Calculations on AlSbF6 (R-3) with r²SCAN+rVV10 yield a valence-band-edge weight projected onto antimony s orbitals of 38 %.